We ran rigid-ion Morse (force field) on the (110) surface of ZrTiO4 (Pmc21) (3.6 Å film) and found that its surface energy is 0.8 J/m².

When the (100) surface plane of MnCoB₂ (Pmn2₁) (6.0-Å-thick slab) is calculated with GGA-PBEsol, the surface energy is 3.4 J/m².

We ran EAM (force field) on the (110) surface plane of TiMoFe₂ (P4/mmm) (6.3-Å-thick slab) and found that its surface energy is 2.0 J/m².

We ran revPBE on the (101̄0) surface plane of WAs (P6₃mc) (10.5-Å-thick slab) (remark: doubtful: it includes the strain energy of another functional's geometry) and found that its surface energy is -0.4 J/m².

We ran optB88-vdW on the (010) surface of Ge2STe (Cm) (8.1 Å film) (remark: doubtful: it includes the strain energy of another functional's geometry) and found that its surface energy is 0.4 J/m².

When the (110) surface of Si2N2O (Cmc21) (4.7 Å film) is calculated with MACE-MPA-0 (machine-learned potential), the surface energy is 1.7 J/m².

When the (010) surface plane of zinc orthostannate (Pbam) (4.9-Å-thick slab) is calculated with SevenNet-l3i5 (machine-learned potential), the surface energy is 0.4 J/m².

We ran DFT-LDA on the (112̄0) surface plane of hexagonal hafnium diboride (9.4-Å-thick slab) (remark: doubtful: it includes the strain energy of another functional's geometry) and found that its surface energy is 4.2 J/m².

When the (110) surface plane of Ni₂GeSi (Pmm2) (6.9-Å-thick slab) is calculated with PW91 (remark: doubtful: it includes the strain energy of another functional's geometry), the surface energy is 0.8 J/m².

When the (112̄0) surface plane of alpha-tantalum hemicarbide (7.7-Å-thick slab) is calculated with GGA-PBEsol, the surface energy is 3.8 J/m².

We ran MACE-MPA-0 (machine-learned potential) on the (010) surface of TiSiN2O (Cc) (8.7 Å film) and found that its surface energy is 1.3 J/m².

We ran GGA-PBEsol on the (110) surface plane of B2 nickel monoaluminide (Pm3̄m) (6.1-Å-thick slab) and found that its surface energy is 1.8 J/m².